Calculated properties

formula	space group	theory	mean electron mass [electron masses]
Ba4AgAuO6	Cmcm	r²SCAN	1.45